Computed values

A S-for-F substitution (SF) in gallium trifluoride (GaF3) (space group R-3c) was studied in HSE06 (remark: further charges may be stable), where its transition level above valence band (+3/+1) equals 2.76 eV, its transition level below conduction band (+3/+1) equals 4.99 eV, its transition level above valence band (+1/0) equals 3.99 eV, its transition level below conduction band (+1/0) equals 3.75 eV, its transition level above valence band (0/-1) equals 5.59 eV and its transition level below conduction band (0/-1) equals 2.16 eV.
A N-for-O substitution (NO) in yttrium molybdate (Y2Mo3O12) (space group Pba2) (on the 4c site with fractional coordinates (0.01, 0.37, 0.43)) was studied in HSE06, where its transition level above valence band (+1/0) equals 0.86 eV, its transition level below conduction band (+1/0) equals 4.17 eV, its transition level above valence band (0/-1) equals 2.32 eV and its transition level below conduction band (0/-1) equals 2.72 eV.
Within r2SCAN, the Ga–S complex (Ga(i)–S(O)) in beta-gallia (space group C2/m) (remark: S_O–Ga_i(+3) may not be converged) is found to have a transition level above valence band (+3/+1) of 2.72 eV.
Within HSE06, Al on Mg's site in MgSc2S4 (space group Fd-3m) is found to have a transition level above valence band (+1/0) of 2.59 eV and a transition level below conduction band (+1/0) of 0.04 eV.
Within DD-RSH-CAM, a Eu-for-Na substitution (EuNa) in Na2PbI4 (space group Cmmm) is found to have a transition level above valence band (-3/-4) of 4.32 eV and a transition level below conduction band (-3/-4) of 0.07 eV.
A Br-for-Se substitution (BrSe) in arsenic(III) selenide (As2Se3) (space group Pnma) (on the 4c site with fractional coordinates (0.37, 0.25, 0.56)) was studied in HSE06 (remark: further charges may be stable; The perfect crystal gains by a distortion that a defect or a carrier set off in another calculation, so it is probably unstable at 0 K, and these numbers are for the undistorted form), where its transition level above valence band (+1/-1) equals 1.18 eV and its transition level below conduction band (+1/-1) equals 0.09 eV.
An Al-for-Si substitution (AlSi) in Cu2HgSiTe3Se (space group Cm) was studied in HSE06, where its transition level above valence band (0/-1) equals 0.02 eV and its transition level below conduction band (0/-1) equals 0.68 eV.
A Li-for-Mg substitution (LiMg) in magnesium chloride diammoniate (Mg(NH3)2Cl2) (space group C2/m) was studied in HSE06 (remark: The perfect crystal gains by a distortion that a defect or a carrier set off in another calculation, so it is probably unstable at 0 K, and these numbers are for the undistorted form), where its transition level above valence band (0/-1) equals 0.90 eV and its transition level below conduction band (0/-1) equals 5.47 eV.
A Li-for-Cd substitution (LiCd) in rubidium cadmium chloride (RbCdCl3) (space group Pnma) was studied in HSE06, where its transition level above valence band (+1/0) equals 0.94 eV, its transition level below conduction band (+1/0) equals 4.18 eV, its transition level above valence band (0/-1) equals 1.04 eV and its transition level below conduction band (0/-1) equals 4.08 eV.
The Ta–Mg complex (TaHf–MgHf) in m-hafnium dioxide was studied in r2SCAN (remark: the host may rearrange around Mg_Hf–Ta_Hf(+1)), where its transition level above valence band (+1/-1) equals 0.28 eV.
A Li-for-Mg substitution (LiMg) in chalcopyrite magnesium germanium phosphide was studied in r2SCAN with HSE06 band edges (remark: further charges may be stable), where its transition level above valence band (0/-1) equals 0.12 eV and its transition level below conduction band (0/-1) equals 1.99 eV.
The Ta self-interstitial (Ta(i)) in wolframite indium tantalate (space group P2/c) was studied in DD-RSH-CAM (remark: further charges may be stable), where its transition level above valence band (+5/+3) equals 3.84 eV, its transition level below conduction band (+5/+3) equals 2.67 eV, its transition level above valence band (+3/+2) equals 4.74 eV, its transition level below conduction band (+3/+2) equals 1.77 eV, its transition level above valence band (+2/+1) equals 4.79 eV and its transition level below conduction band (+2/+1) equals 1.71 eV.